Simulation summary

Within r2SCAN with semicore states, a Ga atom (bonded to 4 O at 1.80 to 1.85 Å) (the higher in coupling of 2 such) in amorphous InGaZnO4 (defect-free, quenched sample 5) (remark: such values missed their lab check; a learned potential made the glass) is found to have a C_Q(⁷¹Ga) of 16.4 MHz.